[PBE] monoclinic HfSnS3O (space group #8) (remark: doubtful: the cell and its end members may not have kept one structure): energy of mixing from HfSnO4 and HfSnS4 in the P-421m structure = 30.74 meV/atom